First-principles data

crystal & case & method & remark & result \\
\hline
adsorbed CH on Rh(211) with preadsorbed O at 16.9 atoms/nm² & cell cross-section 1.07 nm^2 & r2SCAN+rVV10//rev-vdW-DF2 & the same calculation in rev-vdW-DF2 missed its lab check on clean surfaces; the surface itself rearranges; an adsorbed state may be short-lived; the layer has a lower arrangement that the search missed; may include a further rebuilding of the surface; the layer is metastable; the slab's lower magnetic state isn't used & reaction energy of formation from gaseous CH₄ and gaseous H₂ 1.06 eV; ΔE_ads relative to the clean surface (positive = weaker adsorption) 0.56 eV \\
SiH₃SiH₂ on Ni-terminated δ-Ni₂Si(100), axes b < a < c & - & r2SCAN+rVV10//rev-vdW-DF2 & the same calculation in rev-vdW-DF2 missed its lab check; a bond is so stretched that an adsorbate may be little more than its pieces & reaction energy of formation from gaseous SiH₄ and gaseous H₂ -3.12 eV \\
an O vacancy near the interface of amorphous Al2O3 on amorphous InGaZn4O7 & 3.9 Å into the amorphous Al2O3 from interface 2, at a site bonded to 4 Al, Fermi level at the VBM of amorphous InGaZn4O7, against O2 molecules & HSE06 & one site in one model; a nearby site is lower; a lower state of another sort isn't counted; a lower structure may be missing; not checked against measurements & defect formation energy E_f for q = +2 -1.41 eV \\
chlorine interstitial defect in amorphous In-Ga-Zn oxide of metal composition In:Ga:Zn = 5:1:6 & at a site where it rests at charge -1 as a chloride ion, with Cl bonded to Zn at 2.32 Å, In at 2.52 Å, Zn at 2.60 Å, Zn at 2.79 Å, Fermi level at the conduction band minimum, against ½Cl2 & HSE06 & a learned potential made the glass; not checked against measurements; one site in one model & E^f (q = -1) -0.59 eV \\
atomic O adsorbed on Mo(110) precovered with 12.5 CO per nm² & 1.12 nm² cell & optB88-vdW//rev-vdW-DF2 & the same calculation in rev-vdW-DF2 missed its lab check on clean surfaces & reaction energy of formation from gaseous H₂O and gaseous H₂ -0.86 eV; ΔE_ads relative to the clean surface (positive = weaker adsorption) 1.05 eV \\
interstitial molecular N₂ in low-density amorphous InGaZnO₄ (ρ = 4.75 g/cm³) & site next to a void, relaxing at q = 0 to an N₂ molecule with no N–metal bonds, Fermi level at the CBM, referenced to gas-phase N₂ & DD-PBE0 & a learned potential made the glass; not checked against measurements; without dispersion; one site in one model & E^f (q = 0) -0.11 eV \\
CH3N(CH2)CH2 adsorbed on Pt(111) & - & r2SCAN+rVV10//rev-vdW-DF2 & the same calculation in rev-vdW-DF2 missed its lab check & formation energy w.r.t. CH₄(g) + NH₃(g) + H₂(g) 1.88 eV \\
missing silicon atom near the interface of pseudomorphic Si₀.₅Ge₀.₅ on Si(001) & 2.1 Å into the Si0.5Ge0.5 from interface 1, at a site bonded to 2 Ge + 2 Si, Fermi level at the VBM of Si0.5Ge0.5, against Si & HISS & one site in one model; not checked against measurements & defect formation energy E_f for q = -1 4.45 eV; defect formation energy E_f for q = -2 5.16 eV \\
CH₂C(O)CHC(CH)O/Ru(10-11) adsorption system & - & rev-vdW-DF2 & this method missed its lab check & formation energy w.r.t. CH₄(g) + H₂O(g) + H₂(g) 4.04 eV \\
SiHCH3 adsorbed on Sc/Si-terminated ScSi(010) (axes c < a < b) & - & RPBE//rev-vdW-DF2 & the same calculation in rev-vdW-DF2 missed its lab check & formation energy w.r.t. CH₄(g) + SiH₄(g) + H₂(g) 0.26 eV \\
Ru(EtCp) adsorbed on Ru/Si-terminated CsCl-type RuSi(110) & - & r2SCAN+rVV10//rev-vdW-DF2 & the same calculation in rev-vdW-DF2 missed its lab check & formation energy relative to Ru(s), CH₄(g) and H₂(g) 6.96 eV \\
one added water molecule (whole or as two hydroxyls) in amorphous Ga-Zn oxide (Ga:Zn = 2:1) & at a site beside a void where it rests at charge 0 as two hydroxyls, with O bonded to Ga at 1.87 Å, Zn at 2.12 Å, and O bonded to Ga at 1.92 Å, Zn at 2.05 Å, Zn at 2.16 Å, Fermi level at the conduction band minimum, against water vapour & HISS & a learned potential made the glass; not checked against measurements, and a related check on crystals missed; without dispersion; one site in one model; includes a lasting rearrangement of the glass & E^f (q = 0) -1.06 eV \\
adsorbed SiH₂Cl on tetragonal MoSi₂(112) (Si termination, 14.5 F/nm² preadsorbed) & cell cross-section 1.24 nm^2 & RPBE//rev-vdW-DF2 & the same calculation in rev-vdW-DF2 missed its lab check on clean surfaces; the surface itself rearranges; the layer rearranges into a higher form than its reference, and a lower one may exist; the layer has a lower arrangement that the search missed; may include a further rebuilding of the surface & formation energy w.r.t. SiH₄(g) + HCl(g) + H₂(g) 0.26 eV \\
interstitial hydrogen in amorphous In₂O₃ & site average, E_F at the conduction-band edge, referenced to ½H₂ & HSE06 (relaxed in HSE06) & a learned potential made the glass; not checked against measurements; some of its traps are shallow in r2SCAN, and may ionise in a larger cell & E^f (q = -1) 0.79 eV \\
TiCpCl2 adsorbed on Si/Ti-terminated C54-TiSi2(131) (axes a < b < c) & - & r2SCAN+rVV10//rev-vdW-DF2 & the same calculation in rev-vdW-DF2 missed its lab check & formation energy ΔE_f with respect to solid titanium and gaseous CH₄, HCl and H₂ -0.84 eV \\
N(CH₃)₂ adsorbed on the Al/Co termination of CoAl(110) & - & r2SCAN+rVV10//rev-vdW-DF2 & the same calculation in rev-vdW-DF2 missed its lab check; the slab's lower magnetic state isn't used & formation energy w.r.t. CH₄(g) + NH₃(g) + H₂(g) 1.28 eV \\
interstitial F in amorphous In-Ga-Zn oxide (In:Ga:Zn = 1:4:1) & at a site where it rests at charge -1 as a fluoride ion, with F bonded to In at 2.19 Å, In at 2.21 Å, Fermi level at the conduction band minimum, against ½F2 & DD-PBE0 & a learned potential made the glass; not checked against measurements; one site in one model & E^f (q = -1) -4.30 eV \\
CH₃N adsorbed on the N/Ti termination of TiN(100) & - & rev-vdW-DF2 & this method missed its lab check & formation energy w.r.t. CH₄(g) + NH₃(g) + H₂(g) 1.33 eV \\
NH₂NH on Mo/N-terminated β-Mo₂N(001) & - & RPBE//rev-vdW-DF2 & the same calculation in rev-vdW-DF2 missed its lab check & reaction energy of formation from gaseous NH₃ and gaseous H₂ 0.99 eV \\
O-site F in amorphous In-Zn mixed oxide ([In]:[Zn] = 1:5) & O site with Zn–O = 1.94 Å and In–O = 2.09, 2.25 Å before defect formation, E_F = E_CBM, chemical potentials from ½F₂ and ½O₂ & DD-PBE0 & a learned potential made the glass; not checked against measurements; one site in one model; may include the glass's own relaxation & E^f (q = +1) -1.17 eV \\
star-C4 adsorbed on Si-terminated TaSi2(10-12) & star-C4: three bare carbon atoms around a fourth & rev-vdW-DF2 & this method missed its lab check & reaction energy of formation from gaseous CH₄ and gaseous H₂ 5.88 eV \\
nitrogen-on-oxygen substitutional defect in amorphous indium-gallium-zinc oxide (In:Ga:Zn molar ratio of 2:1:3) & O site originally coordinated by Ga (1.87 Å) and three Zn (1.97, 2.02, 2.20 Å), E_F at the CBM, referenced to ½N₂ and ½O₂ & DD-PBE0 & a learned potential made the glass; not checked against measurements, and a related check on crystals missed; one site in one model & E^f (q = +1) 5.94 eV; E^f (q = -1) 3.72 eV \\
V_O in a-In-Ga-O (In:Ga = 1:5) & site average, E_F at the conduction-band edge, referenced to ½O₂ & HISS & a learned potential made the glass; not checked against measurements & E^f (q = +2) 5.32 eV; E^f (q = 0) 4.24 eV \\
CHNH on Si-terminated MnP-type RhSi(011), axes b < a < c & - & RPBE//rev-vdW-DF2 & the same calculation in rev-vdW-DF2 missed its lab check & formation energy w.r.t. CH₄(g) + NH₃(g) + H₂(g) 1.99 eV \\